At the DFT-LDA level, NbVI6 (space group No. 162) (+1.5% uniaxial strain parallel to [11-20]) shows a total magnetic moment per atom of 0.36 μB per atom. According to SOGGA, Fe3Ni (space group Immm) has a total magnetic moment per atom of 2.07 μB per atom. According to PBEsol+SOC, Mn2PtPdNi2 (space group No. 123) has a total magnetic moment per atom of 1.50 μB per atom. At the r2SCAN meta-GGA level, V2Al5Fe (space group No. 65) shows a total magnetic moment per atom of 0.63 μB per atom. At the DFT (PBEsol) level, ZrTa2CrC4 (space group No. 160) shows a total magnetic moment per atom of 0.20 μB per atom. At the LDA (VWN) level, Fe5Sn (space group No. 123) shows a total magnetic moment per atom of 1.95 μB per atom. According to WC, Ba2MnZn2As2O2 (space group I4/mmm) (spins alternating (101) planes) has a total magnetic moment per atom of 0.00 μB per atom. At the AM05 level, SrFe7O12 (space group Im-3) shows a total magnetic moment per atom of 0.71 μB per atom. At the AM05 level, FePdNi (space group No. 187) shows a total magnetic moment per atom of 1.27 μB per atom. At the r2SCAN+SOC level, CrSn2 (space group No. 180) shows a total magnetic moment per atom of 1.04 μB per atom. According to MS0, CePtIn2 (space group Cmcm) has a total magnetic moment per atom of 0.27 μB per atom. At the HSE06 hybrid DFT level, Ta4RhFe3 (space group No. 123) shows a total magnetic moment per atom of 0.61 μB per atom.